Computed values

AsBrCl₄ (#215); r2SCAN+D4; mass per unit volume: 2.41 g/cm^3; energy relative to the most stable decomposition products: 99 meV/atom